First-principles data

(110) facet of ZnF2, ligand transfer F* + SiCl3(CH3) → Cl* + SiFCl2(CH3), which hands Cl to a top Zn atom (originally bonded to 5 F), in-plane supercell area: 1.65 nm2 by r2SCAN+rVV10 → ΔE_ZPE for the barrier measured from the adsorbed state 0.00 eV, ZPE correction to ETS (referenced to separated reactants) 0.01 eV, zero-point correction to the adsorption energy before reaction 0.02 eV, zero-point contribution to the reaction energy with reactants and products both at infinite separation 0.00 eV
amorphous Ga-Zn oxide (Ga:Zn = 1:5), O vacancy holding one H (charge 0; as H on metal; the missing O was bonded to 1 Ga and 2 Zn; nearest metals Ga at 1.6 Å, Zn at 1.9 Å, Zn at 1.9 Å, Zn at 2.9 Å and Ga at 3.2 Å) by HSE (remark: not checked against measurements; a learned potential made the glass; it may ionize in a larger cell) → relative energy E_rel (zero at the mean of the two neighboring charge states, positive for a never-stable form) 0.86 eV
o-HfO2 (Pca2_1) anion-codoped with N (3.12% of the anion sites) and H (3.12% of the anion sites), mechanically free Hf32O60N2H2 cell, single-domain switching, spacer layers turning polar and polar layers nonpolar by GGA-PBEsol (remark: not checked against measurements) → E_reversed − E_initial (dopants fixed in place) 38.0 meV per formula unit, spontaneous polarization Ps (half the switched charge along c) 52.8 μC/cm2
a parallel bilayer of MgCl2 in AbC BcA stacking, sites lettered from the bottom, anions in capitals by rev-vdW-DF2 (remark: not checked against measurements) → stacking energy relative to AbC AbC 0.99 meV per unit cell, vertical distance between the nearest atomic planes of adjacent layers 3.105 angstrom, rigid-layer shear (C) mode frequency 19.1 cm⁻¹, rigid-layer compressional mode frequency 43.0 cm⁻¹
the aqueous cleavage of the Zr-O bond of Zr(OH)F2-OZr(OH)3 (a cluster model of ZrO2) by HF with H3O⁺, 3 further explicit waters, etchant at 1 mol/L, its parts already together, a path on which the metal first binds the new group by ωB97M-V/SMD//B3LYP-D4 (remark: this method missed its lab check; the metal has fewer neighbors than in many solids, so may react far more easily than its film; the metal may hold too few waters; ωB97M-V's barriers on metals are below measured ones; forms with a further bridge, which can be much lower, were left out) → Gibbs energy of activation at 25 °C taken as the largest increase from the reactants or any preceding minimum 54.9 kJ/mol, log10 of the per-bond transition state theory rate in s⁻¹ at 25 °C with 1 M preformed etchant complex 3.2
Al(iPr-amd)Cl2 adsorbed on Al/Cu-terminated θ-CuAl2(101), iPr-amd: N,N'-diisopropylacetamidinate by optB88-vdW//rev-vdW-DF2 (remark: the same calculation in rev-vdW-DF2 missed its lab check) → adsorption energy E_ads (negative = bound) -1.24 eV, E_f [Al(s)/CH4(g)/NH3(g)/HCl(g)/H2(g) references] 1.40 eV
Si4O5N2 with an amorphous structure, reaction Si-O + HCl → Si-Cl + H-O of one molecule with one Si-O bond, breaking one 1.64 Å bond picked so that both TS and product lie low in energy, where the target Si bonds to 3 O and 1 N and the outgoing O has 2 bonds to Si meeting at 94° by r2SCAN+rVV10 (remark: this method missed its lab check on reaction energies; a learned potential made the glass) → energy of the product minus that of the free molecule plus the empty glass -0.56 eV
rutile TiO2 in P42/mnm, Cu on Ti's site, net spin 1 μB at charge -2 and 0 μB at charge -3 by r²SCAN (remark: depends on the cell's size; the host also self-traps holes; such barriers missed their lab check, and real ones can be far lower) → Marcus barrier for hole capture in charge state -3 0.53 eV
single Co adatom on Al(111) with Ti in a quarter of its top layer by transition-state theory on RPBE with r2SCAN+rVV10's prefactor (remark: not checked against measurements; the adatom is metastable, as it's lower once it enters or rearranges the surface; functionals disagree on its spin; the added element's arrangement is assumed) → single-path hopping rate in the most favourable direction at 25 °C 88000 s⁻¹, single-path hopping rate in the most favourable direction at 100 °C 2.7e+06 s⁻¹, single-path hopping rate in the most favourable direction at 250 °C 1.3e+08 s⁻¹, single-path hopping rate in the most favourable direction at 400 °C 1.1e+09 s⁻¹
4H-SiC in #186, Si-on-C antisite complexed with interstitial O, h configuration on the C sublattice, M(q = -1) = 1 μ_B, M(q = -2) = 0 μ_B by HISS + one-dimensional multiphonon theory with HSE06 coupling (remark: one charge is never the lowest (negative U); such values missed their lab check badly, and real capture can be far faster) → direct multiphonon electron capture cross-section at room temperature, charge state -1 1.8e-16 cm²
lone V adatom on pristine Si(100) (asymmetric dimers, p(2×2) periodicity) by rev-vdW-DF2 (remark: the same calculation in r2SCAN+rVV10 missed its lab check on metal adatoms; the adatom is metastable, as it's lower once it enters or rearranges the surface; it lies within the top layers, so is no ordinary adatom; functionals disagree on its spin) → adsorption energy referenced to the isolated gas-phase atom (negative if bound) -4.758 eV
non-crystalline HfO2 on top of a single WS2 monolayer, S vacancy (charge 0; 1.5 Å into the monolayer WS2 from the interface; nearest its centre are W at 2.3 Å, W at 2.4 Å and W at 2.5 Å) in a stack by PBEsol on HSE06+D3(BJ) geometries (remark: atoms' shifts narrowly missed their lab check; one small model of the interface) → defect-induced initial-state ΔEB(W 4f) for one atom at a distance of 2.3 Å from the defect center -0.01 eV, defect-induced initial-state ΔEB(W 4f) for one atom at a distance of 2.4 Å from the defect center -0.03 eV, defect-induced initial-state ΔEB(W 4f) for one atom at a distance of 2.5 Å from the defect center -0.03 eV, mean defect-induced chemical shift of the sulfur 2p binding energy (initial state, 3 atoms at 3.0 Å from the defect centre) 0.00 eV, defect-induced initial-state ΔEB(S 2p) for one atom at a distance of 3.1 Å from the defect center 0.00 eV, defect-induced initial-state S 2p binding-energy shift for one atom 3.2 Å from the defect center (lower-valued of 2 site types at that distance) -0.13 eV
α-Al2O3 in #167, C incorporated on the Al sublattice complexed with Si incorporated on the Al sublattice, charge +1, spin 1/2, about C3 symmetry, nucleus: Al with 6 O at 1.88 to 1.96 Å, 2.76 Å from the atom with the most spin by HSE (remark: the isotropic part lacks core polarization) → principal ²⁷Al hyperfine coupling of smallest magnitude -3.71 MHz, principal ²⁷Al hyperfine coupling of second-largest magnitude -8.32 MHz, largest-magnitude principal value of the ²⁷Al hyperfine tensor -8.32 MHz
monoclinic CoGe, single-crystalline, (111) top surface, in-plane current with I ⟂ [1-10], specularity parameter p = 0 at all surfaces by r2SCAN + a Boltzmann size-effect model (remark: not checked against measurements; its bulk resistivity comes from a calculation that missed its lab check) → ρ_film (5 nm, 295 K) 49.5 μΩ cm, ρ_film (10 nm, 295 K) 37.9 μΩ cm, ρ_film (20 nm, 295 K) 31.8 μΩ cm
one cadmium atom on an unsupported 1H-WSe2 monolayer with two neighbouring selenium vacancies on the upper side, adsorbed from above, 79-atom sheet supercell by HSE06+rVV10 on r2SCAN+rVV10 geometries → ε_HOMO relative to E_vac on the atom's side -4.96 eV, lowest unoccupied molecular orbital (LUMO) energy with respect to the vacuum on the atom's side of the sheet -3.99 eV
a-InGaZnO4 with 6.9 surface OH sites per nm², band of the Mo-Cl stretch of Cl bonded to Mo (mixed with the In-O stretch of OH bonded to Ga and In; one mode per cell) at the reacting site before the step O-MoO2Cl* + H2O → O-MoO2(OH)* + HCl (earlier: MoO2Cl2 binds at O-H and loses Cl as HCl), slab model with a cell area of 1.2 nm² by r2SCAN+rVV10 (remark: one small patch, and a learned potential made the glass; less sure, as it couples to atoms that were held) → fraction of the band's vibrational character from the assigned motion 38 %